## BeCdPb<sub>2</sub>Se<sub>4</sub> (P3m1, no. 156)
hybrid DFT (HSE06) results
theoretical band gap: 1.11 eV